{"formula": "tetragonal La2PbO2", "sg": "I4/mmm, #139", "xc": "r2SCAN+rVV10", "theoretical density [g/cm3]": 7.19, "energy above the convex hull of competing phases [meV/atom]": -37, "atomisation energy per atom [eV per atom]": 6.24, "DOS at the Fermi level [per eV per atom]": 0.31}
{"formula": "tetragonal ordered Mg0.75Zn0.25Te", "sg": "P-4m2, #115", "xc": "r2SCAN+rVV10", "theoretical density [g/cm3]": 4.21, "energy above the convex hull of competing phases [meV/atom]": 13, "atomisation energy per atom [eV per atom]": 3.04}
{"formula": "orthorhombic AsO2", "sg": "Pnma, #62", "xc": "r2SCAN+D4", "theoretical density [g/cm3]": 4.38, "energy above the convex hull of competing phases [meV/atom]": -6}
{"formula": "cubic TaZr3C4", "sg": "Pm-3m, #221", "xc": "r2SCAN", "theoretical density [g/cm3]": 8.35, "energy above the convex hull of competing phases [meV/atom]": 26, "atomisation energy per atom [eV per atom]": 7.87, "DOS at the Fermi level [per eV per atom]": 0.20}
{"formula": "orthorhombic Ge2Te", "sg": "Cmcm, #63", "xc": "rVV10", "theoretical density [g/cm3]": 5.14, "energy above the convex hull of competing phases [meV/atom]": 88, "DOS at the Fermi level [per eV per atom]": 0.19}
{"formula": "rhombohedral CoFe6Ge", "sg": "R-3m, #166", "xc": "r2SCAN", "theoretical density [g/cm3]": 8.21, "energy above the convex hull of competing phases [meV/atom]": 27, "atomisation energy per atom [eV per atom]": 4.65, "DOS at the Fermi level [per eV per atom]": 0.46}
{"formula": "Ge3Te4", "sg": "R-3m", "xc": "optB86b-vdW", "theoretical density [g/cm3]": 6.30, "energy above the convex hull of competing phases [meV/atom]": 26, "DOS at the Fermi level [per eV per atom]": 0.63}
{"formula": "HeLu2Hf2O7", "sg": "Fd-3m", "xc": "r2SCAN", "theoretical density [g/cm3]": 9.67, "energy above the convex hull of competing phases [meV/atom]": 212, "atomisation energy per atom [eV per atom]": 6.75}
{"formula": "rhombohedral Bi3SmO6", "sg": "R-3, #148", "xc": "r2SCAN", "theoretical density [g/cm3]": 8.13, "energy above the convex hull of competing phases [meV/atom]": 85}
{"formula": "orthorhombic ordered Mg0.8Hg0.2S", "sg": "Cmc21, #36", "xc": "r2SCAN", "theoretical density [g/cm3]": 3.26, "energy above the convex hull of competing phases [meV/atom]": 28, "atomisation energy per atom [eV per atom]": 3.57}
{"formula": "rhombohedral TiNi8Zn7O16", "sg": "R-3m, #166", "xc": "r2SCAN+U", "theoretical density [g/cm3]": 6.69, "energy above the convex hull of competing phases [meV/atom]": 153, "DOS at the Fermi level [per eV per atom]": 0.10}
{"formula": "monoclinic Ga2TeS2", "sg": "Cc, #9", "xc": "r2SCAN+rVV10", "theoretical density [g/cm3]": 4.51, "energy above the convex hull of competing phases [meV/atom]": 71, "atomisation energy per atom [eV per atom]": 3.56}
{"formula": "CeZrIn6", "sg": "P4/mmm", "xc": "r2SCAN+rVV10", "theoretical density [g/cm3]": 8.08, "energy above the convex hull of competing phases [meV/atom]": 2, "atomisation energy per atom [eV per atom]": 3.73, "DOS at the Fermi level [per eV per atom]": 0.55}
{"formula": "Ba3Sn2O7", "sg": "I4/mmm", "xc": "r2SCAN+rVV10", "theoretical density [g/cm3]": 6.87, "energy above the convex hull of competing phases [meV/atom]": -1, "atomisation energy per atom [eV per atom]": 5.40}
{"formula": "orthorhombic TaK3Te2Se2", "sg": "Pnma, #62", "xc": "r2SCAN+rVV10", "theoretical density [g/cm3]": 4.16, "energy above the convex hull of competing phases [meV/atom]": -9, "atomisation energy per atom [eV per atom]": 3.83}
{"formula": "orthorhombic NiCr3", "sg": "Cmmm, #65", "xc": "r2SCAN", "theoretical density [g/cm3]": 7.24, "energy above the convex hull of competing phases [meV/atom]": 68, "atomisation energy per atom [eV per atom]": 3.71, "DOS at the Fermi level [per eV per atom]": 0.68}
{"formula": "L12 ZrAl3", "sg": "Pm-3m", "xc": "r2SCAN+rVV10", "theoretical density [g/cm3]": 4.21, "energy above the convex hull of competing phases [meV/atom]": 23, "atomisation energy per atom [eV per atom]": 4.81, "DOS at the Fermi level [per eV per atom]": 0.42, "experiment": "ZrAl3 (tetragonal, I4/mmm): density 4.1 g/cm³"}
{"formula": "tetragonal PtCaP", "sg": "I41md, #109", "xc": "r2SCAN", "theoretical density [g/cm3]": 7.55, "energy above the convex hull of competing phases [meV/atom]": 16, "atomisation energy per atom [eV per atom]": 4.99, "DOS at the Fermi level [per eV per atom]": 0.31}
{"formula": "tetragonal Ta4BaO6", "sg": "P4/mmm, #123", "xc": "HSE06", "theoretical density [g/cm3]": 11.15, "energy above the convex hull of competing phases [meV/atom]": 32}
{"formula": "monoclinic TaSi15B8P8", "sg": "C2, #5", "xc": "r2SCAN", "theoretical density [g/cm3]": 3.16, "energy above the convex hull of competing phases [meV/atom]": 157, "atomisation energy per atom [eV per atom]": 4.96}
{"formula": "triclinic LaB2O4Cl", "sg": "P-1, #2", "xc": "r2SCAN+rVV10", "theoretical density [g/cm3]": 4.04, "energy above the convex hull of competing phases [meV/atom]": 8, "atomisation energy per atom [eV per atom]": 6.70}
{"formula": "Zr8C3N4", "sg": "C2/m", "xc": "PBEsol", "theoretical density [g/cm3]": 6.99, "energy above the convex hull of competing phases [meV/atom]": 23, "DOS at the Fermi level [per eV per atom]": 0.18}
{"formula": "orthorhombic Sc2Cu2Ba4O9", "sg": "Fmmm, #69", "xc": "r2SCAN", "theoretical density [g/cm3]": 5.56, "energy above the convex hull of competing phases [meV/atom]": 8, "atomisation energy per atom [eV per atom]": 5.62}
{"formula": "orthorhombic In2CaSe4", "sg": "Cccm, #66", "xc": "r2SCAN+rVV10", "theoretical density [g/cm3]": 5.07, "energy above the convex hull of competing phases [meV/atom]": 24, "atomisation energy per atom [eV per atom]": 3.73}